DFT results

* Sb$_2$SeTe$_2$ in R3m, free-standing 2D crystal, 2-layer stack: PBEsol+D3(BJ) (remark: doubtful) ionization potential 4.6 eV
* V$_6$OsGe in Pm$\bar{3}$: PBE lattice parameter a 4.774 Å
* 1T-TiSe$_2$, neutral fluorine interstitial, supercell size: 27 atoms, reference: pure elements: PET-MAD-S 1.6 (machine-learned potential) (remark: doubtful: it includes the strain energy of another functional's geometry) formation energy -1.3 eV
* SnSi$_7$ in R3m, indium substitutional on tin, site fraction 1/4: PBE (remark: doubtful: the moment doesn't fit the electron count, so bands are partly filled on this k-mesh) calculated energy gap between occupied and unoccupied states 0.000 eV
* Ni$_3$Fe in Pmmn, (100) face, 8.0 Å thick film: PW91 net magnetization 1.2 μB per atom
* SrIrO$_3$ in Cmcm, neutral oxygen monovacancy (4-fold site), supercell size: 30 atoms, reference: pure elements: r2SCAN+rVV10 (remark: doubtful: it includes the strain energy of another functional's geometry) formation energy 4.0 eV
* CoNiCu in C2/m, (100) face, 18.3 Å thick film: PBE (remark: doubtful: it includes the strain energy of another functional's geometry) surface energy per unit area 2.1 J m-2
* TaRu in R$\bar{3}$m, titanium substitutional on tantalum, site fraction 1/16: PBEsol lattice parameter a 2.925 Å, lattice parameter c 12.71 Å, average distance from the dopant site to its 12 nearest neighbors 2.792 Å, relative change in volume per atom -0.268 %
* HfWO$_4$ in Cmmm, (010) face, 13.9 Å thick film: r2SCAN workfunction 3.2 eV
* Ga$_3$AlN$_4$ in P3m1, neutral aluminum monovacancy, periodic cell with 32 atoms: PBE mean radial shift ⟨Δr⟩ of the defect's first neighbours (negative if inward) 0.248 Å, largest displacement magnitude among host-lattice atoms 0.275 Å
* rutile HfO$_2$ in P4$_2$/mnm, (001) face, 8.0 Å thick film: LDA calculated band gap 3.1 eV; vs lab value: bulk HfO2 (phase not stated): band gap = 5.55 eV
* chalcopyrite MgGeP$_2$: PBEsol mean atomic volume 22 Å3/atom
* HfZr2TiO8 in I-4, neutral Zr vacancy (4-fold site), 24-atom cell: PBEsol net spin magnetic moment per cell 4 μB, largest local magnetic moment (spin contribution) 0.531 μB
* w-BN in P63mc, (10-10) surface, 4.4 Å film: PBE conduction band minimum below the vacuum level 1.2 eV; vs lab value: BN (cubic, F-43m): electron affinity = -0.3 eV
* PbCdSSe in R3m, (11$\bar{2}$0) face, 4.2 Å thick film: PBE (remark: doubtful: it includes the strain energy of another functional's geometry) surface energy per unit area 0.2 J m-2
* WMoN2 in P3m1: PBEsol density of electronic states g(E) within roughly 0.4 eV on either side of the Fermi level 0.410 states/eV per atom
* AuCuSn$_2$ in P$\bar{3}$m1: PBEsol mean atomic volume 20 Å3/atom
* InGa2Sb3 in Cm, (010) surface, 20.2 Å film: PBE calculated minimum direct energy gap 0.243 eV
* In$_2$GaAlN$_4$ in I$\bar{4}$, neutral indium monovacancy (site 1 of 2), supercell size: 32 atoms, reference: pure elements: PBEsol formation energy 5.6 eV
* Ce$_2$BiO$_2$ in I4/mmm, (101) face, 7.6 Å thick film: PBEsol net magnetization 0.2 μB per atom
* HfTi$_2$N$_3$ in Immm: PBEsol mean atomic volume 10 Å3/atom
* Sc$_2$CN in P4/mmm, (110) face, 6.9 Å thick film: PBEsol density of electronic states g(E) within roughly 0.2 eV on either side of the Fermi level 0.527 states/eV per atom
* Zn$_3$Ge in I4/mmm: PBE density of electronic states g(E) within roughly 0.2 eV on either side of the Fermi level 0.337 states/eV per atom, average Fermi velocity 12.55 10⁵ m/s
* ZrSnS4 in Imma, (110) surface, 7.6 Å film: HSE06@PBE calculated band gap 1.9 eV